a-WO3 surface (4.1 OH nm⁻²) representing the native oxide of tungsten, acetylacetone (enol) adsorbed, 1.46 nm² cell by transition-state theory on HSE06-D3(BJ)//r²SCAN+rVV10 (remark: not checked against measurements; one patch of a glass that a learned potential made) → activation energy of non-dissociative desorption at 250 °C (Arrhenius) 0.93 eV, decadic logarithm of the molecular desorption rate constant in s⁻¹ at 150 °C 7.6, decadic logarithm of the molecular desorption rate constant in s⁻¹ at 250 °C 9.8, decadic logarithm of the molecular desorption rate constant in s⁻¹ at 350 °C 11.2, decadic logarithm of the molecular desorption rate constant in s⁻¹ at 450 °C 12.2
amorphous Si3N4 with 4.3 NH2 and 4.3 NH per nm², tetrakis(tert-butoxo)hafnium adsorbed on a full inhibitor layer of acetylacetone (enol) (bound by Hacac + NH2* → C5H7O2* + NH3; 3.4 per nm²), 1.16 nm² cell by transition-state theory on r²SCAN+rVV10 (remark: not checked against measurements; crowded by its periodic images; one patch of a glass that a learned potential made; the slab has a lower form; with estimated vibrations) → activation energy of non-dissociative desorption at 250 °C (Arrhenius) 0.89 eV, log10(A_des / s⁻¹) for molecular desorption at 250 °C 20.8, decadic logarithm of the molecular desorption rate constant in s⁻¹ at 150 °C 10.2, decadic logarithm of the molecular desorption rate constant in s⁻¹ at 250 °C 12.2
Cu(111) (clean surface), RuO4 adsorbed on a full inhibitor layer of pyridine (bound by pyridine → C5H4N* + ½ H2; 4.7 per nm²), less one molecule per cell,, 1.48 nm² cell by transition-state theory on r²SCAN+rVV10 (remark: not checked against measurements; with estimated vibrations) → activation energy of non-dissociative desorption at 250 °C (Arrhenius) 3.62 eV, log10(A_des / s⁻¹) for molecular desorption at 250 °C 17.0, decadic logarithm of the molecular desorption rate constant in s⁻¹ at 150 °C -26.1, decadic logarithm of the molecular desorption rate constant in s⁻¹ at 250 °C -17.8, decadic logarithm of the molecular desorption rate constant in s⁻¹ at 350 °C -12.2
non-crystalline Al2O3 with 7.2 surface OH groups per square nanometer, Mo(CO)6 adsorbed on a full inhibitor layer of acetic acid (bound by AcOH + OH* → C2H3O2* + H2O; 5.4 per nm²), 1.11 nm² cell by transition-state theory on optB88-vdW//r²SCAN+rVV10 (remark: not checked against measurements; one patch of a glass that a learned potential made; the reference layer relaxed to a lower form; the slab has a lower form; with estimated vibrations) → activation energy of non-dissociative desorption at 250 °C (Arrhenius) 0.58 eV, decadic logarithm of the molecular desorption rate constant in s⁻¹ at 150 °C 9.5, decadic logarithm of the molecular desorption rate constant in s⁻¹ at 250 °C 10.8, decadic logarithm of the molecular desorption rate constant in s⁻¹ at 350 °C 11.7
Ru(0001) (clean surface), H2 adsorbed, 1.01 nm² cell by transition-state theory on rev-vdW-DF2//r²SCAN+rVV10 (remark: this method missed its lab check on desorption; the adsorbed molecule has a nearly broken bond) → activation energy of non-dissociative desorption at 250 °C (Arrhenius) 0.47 eV, decadic logarithm of the molecular desorption rate constant in s⁻¹ at 150 °C 9.1, decadic logarithm of the molecular desorption rate constant in s⁻¹ at 250 °C 10.2, decadic logarithm of the molecular desorption rate constant in s⁻¹ at 350 °C 10.9, decadic logarithm of the molecular desorption rate constant in s⁻¹ at 450 °C 11.4
hydroxylated hexagonal La2O3(0001) (10.0 OH/nm²), aniline adsorbed, 1.20 nm² cell by transition-state theory on ωB97M-V//r²SCAN+rVV10 (remark: not checked against measurements; includes a rearrangement of the surface; the slab has a lower form; the surface has many forms, and lower ones may exist) → activation energy of non-dissociative desorption at 250 °C (Arrhenius) 1.05 eV, decadic logarithm of the molecular desorption rate constant in s⁻¹ at 150 °C 5.3, decadic logarithm of the molecular desorption rate constant in s⁻¹ at 250 °C 7.7, decadic logarithm of the molecular desorption rate constant in s⁻¹ at 350 °C 9.3, decadic logarithm of the molecular desorption rate constant in s⁻¹ at 450 °C 10.5
bare TiN(100), Mo(C6H6)2 adsorbed on a full inhibitor layer of butanethiol (bound by BuSH → C4H9S* + ½ H2; 5.6 per nm²), less one molecule per cell,, 1.78 nm² cell by transition-state theory on optB88-vdW//r²SCAN+rVV10 (remark: not checked against measurements; a structure isn't fully relaxed; the reference layer relaxed to a lower form; with estimated vibrations) → activation energy of non-dissociative desorption at 250 °C (Arrhenius) 0.67 eV, decadic logarithm of the molecular desorption rate constant in s⁻¹ at 150 °C 8.5, decadic logarithm of the molecular desorption rate constant in s⁻¹ at 250 °C 10.0, decadic logarithm of the molecular desorption rate constant in s⁻¹ at 350 °C 11.0
amorphous MoO3 surface bearing 4.1 OH groups per square nanometer, a model of the native oxide on Mo metal, (ethylcyclopentadienyl)(pyrrolyl)ruthenium adsorbed, 1.46 nm² cell by transition-state theory on r²SCAN+rVV10 (remark: not checked against measurements; one patch of a glass that a learned potential made) → activation energy of non-dissociative desorption at 250 °C (Arrhenius) 1.33 eV, log10(A_des / s⁻¹) for molecular desorption at 250 °C 18.2, decadic logarithm of the molecular desorption rate constant in s⁻¹ at 150 °C 2.3, decadic logarithm of the molecular desorption rate constant in s⁻¹ at 250 °C 5.4, decadic logarithm of the molecular desorption rate constant in s⁻¹ at 350 °C 7.4, decadic logarithm of the molecular desorption rate constant in s⁻¹ at 450 °C 8.9
W(110) (clean surface), tetrakis(dimethylamido)zirconium adsorbed on a full inhibitor layer of aniline (bound by aniline → C6H6N* + ½ H2; 2.0 per nm²), 1.48 nm² cell by transition-state theory on rev-vdW-DF2//r²SCAN+rVV10 (remark: not checked against measurements; its electronic state is in doubt; with estimated vibrations) → activation energy of non-dissociative desorption at 250 °C (Arrhenius) 0.74 eV, decadic logarithm of the molecular desorption rate constant in s⁻¹ at 150 °C 10.1, decadic logarithm of the molecular desorption rate constant in s⁻¹ at 250 °C 11.8, decadic logarithm of the molecular desorption rate constant in s⁻¹ at 350 °C 13.0
non-crystalline HfO2 with 6.7 surface OH groups per square nanometer, (cyclopentadienyl)tris(dimethylamido)hafnium adsorbed on a full inhibitor layer of pyrrole (bound by pyrrole + OH* → C4H4N* + H2O; 3.3 per nm²), less one molecule per cell,, 1.19 nm² cell by transition-state theory on r²SCAN+rVV10 (remark: not checked against measurements; one patch of a glass that a learned potential made; with estimated vibrations) → activation energy of non-dissociative desorption at 250 °C (Arrhenius) 1.27 eV, log10(A_des / s⁻¹) for molecular desorption at 250 °C 19.1, decadic logarithm of the molecular desorption rate constant in s⁻¹ at 150 °C 3.9, decadic logarithm of the molecular desorption rate constant in s⁻¹ at 250 °C 6.9, decadic logarithm of the molecular desorption rate constant in s⁻¹ at 350 °C 8.8
Mo(110) (clean surface), MoO2Cl2 adsorbed on a full inhibitor layer of butyl(dimethylamino)dimethylsilane (bound by SiMe2(nBu)(NMe2) → SiC8H20N* + ½ H2; 2.0 per nm²), less one molecule per cell,, 1.54 nm² cell by transition-state theory on rev-vdW-DF2//r²SCAN+rVV10 (remark: not checked against measurements; with estimated vibrations) → activation energy of non-dissociative desorption at 400 °C (Arrhenius) 4.46 eV, decadic logarithm of the molecular desorption rate constant in s⁻¹ at 250 °C -24.8, decadic logarithm of the molecular desorption rate constant in s⁻¹ at 400 °C -15.2, decadic logarithm of the molecular desorption rate constant in s⁻¹ at 550 °C -9.1
amorphous SiO2 with 4.1 OH per nm², MoO2Cl2 adsorbed on a full inhibitor layer of dichlorodimethylsilane (bound by SiMe2Cl2 + H* → SiC2H6Cl* + HCl; 2.8 per nm²), less one molecule per cell,, 1.45 nm² cell by transition-state theory on ωB97M-V//r²SCAN+rVV10 (remark: not checked against measurements; one patch of a glass that a learned potential made; the slab has a lower form; with estimated vibrations) → activation energy of non-dissociative desorption at 400 °C (Arrhenius) 0.71 eV, decadic logarithm of the molecular desorption rate constant in s⁻¹ at 250 °C 10.8, decadic logarithm of the molecular desorption rate constant in s⁻¹ at 400 °C 12.3
hydroxylated monoclinic ZrO2 (-111) surface with a bridging OH density of 4.5 nm⁻², MoCl5 adsorbed on a full inhibitor layer of acetic acid (bound by AcOH + OH* → C2H3O2* + H2O; 4.5 per nm²), less one molecule per cell,, 1.33 nm² cell by transition-state theory on rev-vdW-DF2//r²SCAN+rVV10 (remark: not checked against measurements; with estimated vibrations) → activation energy of non-dissociative desorption at 400 °C (Arrhenius) 0.71 eV, decadic logarithm of the molecular desorption rate constant in s⁻¹ at 250 °C 10.9, decadic logarithm of the molecular desorption rate constant in s⁻¹ at 400 °C 12.5
clean (001) surface of C54-TiSi2, bis(2,4-dimethylpentadienyl)ruthenium adsorbed, 1.57 nm² cell by transition-state theory on r²SCAN+rVV10 (remark: not checked against measurements; crowded by its periodic images; includes a rearrangement of the surface; the adsorbed molecule has a nearly broken bond; the slab has a lower form) → activation energy of non-dissociative desorption at 250 °C (Arrhenius) 3.73 eV, log10(A_des / s⁻¹) for molecular desorption at 250 °C 18.5, decadic logarithm of the molecular desorption rate constant in s⁻¹ at 150 °C -25.9, decadic logarithm of the molecular desorption rate constant in s⁻¹ at 250 °C -17.4, decadic logarithm of the molecular desorption rate constant in s⁻¹ at 350 °C -11.7, decadic logarithm of the molecular desorption rate constant in s⁻¹ at 450 °C -7.5
non-crystalline TiO2 with 4.1 surface OH groups per square nanometer, bis(ethylcyclopentadienyl)ruthenium adsorbed on a full inhibitor layer of acetylacetone (enol) (bound by Hacac + OH* → C5H7O2* + H2O; 2.0 per nm²), less one molecule per cell,, 1.46 nm² cell by transition-state theory on ωB97M-V//r²SCAN+rVV10 (remark: not checked against measurements; one patch of a glass that a learned potential made; with estimated vibrations) → activation energy of non-dissociative desorption at 250 °C (Arrhenius) 0.98 eV, decadic logarithm of the molecular desorption rate constant in s⁻¹ at 150 °C 6.5, decadic logarithm of the molecular desorption rate constant in s⁻¹ at 250 °C 8.8, decadic logarithm of the molecular desorption rate constant in s⁻¹ at 350 °C 10.3
Co(0001) (clean surface), tetrakis(dimethylamido)hafnium adsorbed on a full inhibitor layer of (dimethylamino)trimethylsilane (bound by SiMe3(NMe2) → SiC5H14N* + ½ H2; 2.0 per nm²), 1.47 nm² cell by transition-state theory on optB88-vdW//r²SCAN+rVV10 (remark: not checked against measurements; with estimated vibrations) → activation energy of non-dissociative desorption at 250 °C (Arrhenius) 0.99 eV, decadic logarithm of the molecular desorption rate constant in s⁻¹ at 150 °C 7.3, decadic logarithm of the molecular desorption rate constant in s⁻¹ at 250 °C 9.5, decadic logarithm of the molecular desorption rate constant in s⁻¹ at 350 °C 11.1